DFT results

According to HSE, Ca2GeP2 (Cmc21) has a calculated band gap of 0.6 eV.
According to rMS-RPBEl, Rb2Te5 (110) (C2/m) (13.5 Å film) (remark: doubtful: it includes the strain energy of another functional's geometry) has a surface energy of 0.1 J/m².
At the GGA-PBEsol level, a Cl-for-O substitution (site 3 of 3) in Sc3NO3 (P21/m) (1 in 12) shows a substitution energy of 4.3 eV.
According to r2SCAN-L, a neutral native N interstitial in Y3N2 (R-3m) (35-atom cell) has a density of states within about 0.4 eV of the Fermi level of 0.524 states/eV per atom.
According to MACE-MPA-0 (machine-learned potential), IrRh2CoAl4 (R-3m) has a volume of 13 Å³ per atom.
According to HSE, SrScAgSSe2 (Cmcm) has a calculated band gap of 1.9 eV.
At the HSE level, SnGe2 (100) (Imma) (8.4 Å film, hydrogen-capped) shows an electron affinity of 3.4 eV.
According to HSE12, laurionite-type BaHOCl (010) (4.8 Å film) has an ionization potential of 7.2 eV.